Calculated properties

According to DFT-PBEsol, Te_{As} in a sheet of AsP3 (substitution level 1/12) has a total magnetic moment per cell of 1 μ_B and a largest atomic spin magnetic moment of 0.260 μ_B.

According to DFT (r2SCAN), a (110)-oriented surface of orthorhombic ZrSnTe4 (space group Imma, #74) (d_slab = 14.0 Å) has an average nearest-neighbor distance ⟨d_NN⟩ of 2.842 Å, a distance between the top and bottom atomic planes of the slab of 12.76 Å and a shortest interatomic contact of 2.745 Å.

According to DFT-PBEsol, tetragonal HfS2 (space group I4_1/amd, #141) has an a-axis length of 7.229 Å and a c-axis length of 10.20 Å.

At the DFT-PBEsol level, monoclinic NbPt6Ni2 (space group C2/m, #12) shows an enthalpy of formation of -0.34 eV atom⁻¹.

According to r2SCAN+rVV10, In_{La}× in trigonal La3Rh2CuIn3 (space group P31m, #157) (periodic cell with 27 atoms) has a density of states N(E) averaged over approximately E_F ± 0.4 eV of 0.589 states/eV per atom.

According to DFT (r2SCAN), rhombohedral BaBi2B2O7 (space group R32, #155) has an average volume per atom of 14.5 Å³ per atom.

At the DFT (r2SCAN) level, the (100) surface of RuCoSi2 (space group P21) (9.1 Å film) (remark: doubtful) shows an electron work function of 4.44 eV.

According to DFT (r2SCAN), Vac_{Ni}× (site 1 of 3) in hexagonal VNi7 (space group P-6m2, #187) (periodic cell with 24 atoms) (remark: doubtful) has a density of states N(E) averaged over approximately E_F ± 0.4 eV of 1.167 states/eV per atom, a degree of spin polarisation around E_F of -45.20 %, a total magnetic moment per cell of 4.63 μ_B and a largest atomic spin magnetic moment of 0.705 μ_B.